Simulation summary

formula & symmetry & theory & result & measured \\
\hline
GdFeF$_{6}$ & Fm$\bar{3}$m & PBE & density 3.70 g cm⁻³; decomposition energy (negative if stable) 24 meV per atom; cohesive energy of the solid 5.04 eV/atom & - \\
LaNi$_{9}$Si$_{4}$ & I4/mcm & PBEsol & density 7.57 g cm⁻³; DOS(E$_{F}$) 0.71 per eV per atom & - \\
Mg3Sb2 & P42/nmc & r²SCAN+rVV10 & density 3.61 g cm⁻³; decomposition energy (negative if stable) 13 meV per atom; cohesive energy of the solid 2.69 eV/atom & Mg3Sb2 (P-3m1): density = 4.088 g/cm³ (298 K) \\
Li$_{7}$ZnSi & P3m1 & PBE & density 1.67 g cm⁻³; decomposition energy (negative if stable) 15 meV per atom; cohesive energy of the solid 2.04 eV/atom; DOS(E$_{F}$) 0.39 per eV per atom & - \\
KNi2Te3 & R-3m & r2SCAN & density 5.38 g cm⁻³; decomposition energy (negative if stable) 24 meV per atom; cohesive energy of the solid 3.27 eV/atom & - \\
TlCuThSe3 & Cmcm & r2SCAN & density 7.33 g cm⁻³; decomposition energy (negative if stable) -36 meV per atom; cohesive energy of the solid 4.49 eV/atom & - \\
TiFeCoSi & P4/nmm & r2SCAN & density 6.91 g cm⁻³; decomposition energy (negative if stable) 26 meV per atom; cohesive energy of the solid 5.27 eV/atom; DOS(E$_{F}$) 0.26 per eV per atom & - \\
TaTe$_{2}$ & P$\bar{3}$m1 & r²SCAN+D4 & density 8.60 g cm⁻³; decomposition energy (negative if stable) 20 meV per atom; DOS(E$_{F}$) 0.45 per eV per atom & TaTe2 (monoclinic, C2/m): density = 9.4 g/cm³ (298 K) \\